Simulation summary

compound	functional	remark	result
a single Mg adatom on Al(110)	transition-state theory on PBEsol with r2SCAN+rVV10's prefactor	the same calculation in r2SCAN+rVV10 missed its lab check on barriers	jump rate per path along the easiest diffusion direction at 25 °C 3.5e+07 s⁻¹; jump rate per path along the easiest diffusion direction at 100 °C 3.6e+08 s⁻¹; jump rate per path along the easiest diffusion direction at 250 °C 5.1e+09 s⁻¹; jump rate per path along the easiest diffusion direction at 400 °C 2.2e+10 s⁻¹
isolated Mn adatom on Cu(110) under 1.5% biaxial compressive strain	transition-state theory on PBEsol with r2SCAN+rVV10's prefactor	not checked against measurements	jump rate per path along the easiest diffusion direction at 25 °C 2.2e+09 s⁻¹; jump rate per path along the easiest diffusion direction at 100 °C 8.5e+09 s⁻¹; jump rate per path along the easiest diffusion direction at 250 °C 4e+10 s⁻¹; jump rate per path along the easiest diffusion direction at 400 °C 9.6e+10 s⁻¹
Fe monomer on bare MgO(100)	transition-state theory on rev-vdW-DF2 with r2SCAN+rVV10's prefactor	the same calculation in r2SCAN+rVV10 missed its lab check on barriers	jump rate per path along the easiest diffusion direction at 25 °C 1.1 s⁻¹; jump rate per path along the easiest diffusion direction at 100 °C 330 s⁻¹; jump rate per path along the easiest diffusion direction at 250 °C 210000 s⁻¹; jump rate per path along the easiest diffusion direction at 400 °C 7.4e+06 s⁻¹
lone Ga adatom on an octahedrally coordinated (1T) SnS₂ monolayer	transition-state theory on PBEsol with r2SCAN+rVV10's prefactor	the same calculation in r2SCAN+rVV10 missed its lab check on barriers	jump rate per path along the easiest diffusion direction at 25 °C 1.5e+09 s⁻¹; jump rate per path along the easiest diffusion direction at 100 °C 6.2e+09 s⁻¹; jump rate per path along the easiest diffusion direction at 250 °C 3e+10 s⁻¹; jump rate per path along the easiest diffusion direction at 400 °C 7.4e+10 s⁻¹
single Ag atom adsorbed on the Ir(111) surface at a biaxial tensile strain of 3%	transition-state theory on PBEsol with r2SCAN+rVV10's prefactor	not checked against measurements	jump rate per path along the easiest diffusion direction at 25 °C 9.1e+09 s⁻¹; jump rate per path along the easiest diffusion direction at 100 °C 2.5e+10 s⁻¹
a single W adatom on Ta(110) with Ga in a quarter of its top layer	transition-state theory on r2SCAN+rVV10	not checked against measurements; the added element's arrangement is assumed	jump rate per path along the easiest diffusion direction at 25 °C 2.4e-14 s⁻¹; jump rate per path along the easiest diffusion direction at 100 °C 4.3e-09 s⁻¹; jump rate per path along the easiest diffusion direction at 250 °C 0.0042 s⁻¹; jump rate per path along the easiest diffusion direction at 400 °C 8.8 s⁻¹
a single Si adatom on Ru(0001), with a full layer of H in fcc hollows	transition-state theory on r2SCAN+rVV10	this method missed its lab check on barriers	jump rate per path along the easiest diffusion direction at 25 °C 0.27 s⁻¹; jump rate per path along the easiest diffusion direction at 100 °C 140 s⁻¹; jump rate per path along the easiest diffusion direction at 250 °C 170000 s⁻¹; jump rate per path along the easiest diffusion direction at 400 °C 9.1e+06 s⁻¹
single Cl adatom on the W(211) surface	transition-state theory on RPBE with PBEsol's prefactor	the same calculation in r2SCAN+rVV10 missed its lab check on barriers	jump rate per path along the easiest diffusion direction at 25 °C 4.1e+06 s⁻¹; jump rate per path along the easiest diffusion direction at 100 °C 7e+07 s⁻¹; jump rate per path along the easiest diffusion direction at 250 °C 1.7e+09 s⁻¹; jump rate per path along the easiest diffusion direction at 400 °C 1e+10 s⁻¹
a single O adatom on Pd(100)	transition-state theory on RPBE with PBEsol's prefactor	the same calculation in r2SCAN+rVV10 missed its lab check on barriers; the slab's magnetism may be an artefact	jump rate per path along the easiest diffusion direction at 25 °C 1.2e+10 s⁻¹; jump rate per path along the easiest diffusion direction at 100 °C 3.5e+10 s⁻¹